B₂CO [No. 38] by HSE -> calculated Eg^dir 5.22 eV
GaMo₃O₆ [No. 148], without spin polarization by r²SCAN -> calculated Eg^dir 0.35 eV